DFT results

HISS gives BaCo2F6 (P-31m) a theoretical band gap of 6.47 eV. vdW-DF predicts that the (110) surface of HgTl (Pm-3m) (13.3 Å film) has a theoretical band gap of 0.00 eV. r²SCAN+SOC predicts that ordered Hf0.5Zr0.5Ag(110) surface (P4mm, No. 99) (7.3 Å film) has a theoretical band gap of 0.00 eV. HSE06 hybrid DFT predicts that Au4ZnGe(010) surface (Fddd, No. 70) (6.7 Å film) has a theoretical band gap of 0.00 eV.